[ωB97M-V/SMD//B3LYP-D4] transition state for hydrolytic cleavage of the Ti-O bond of the Ti(OH)2F-OTi(OH)3 cluster of TiO2 under acid attack by H3O⁺ in water, 3 further explicit waters, etchant at 1 mol/L, hydrolysis; at this point: Ti-O breaks: Ti–O(leaving group) Wiberg bond index = 0.03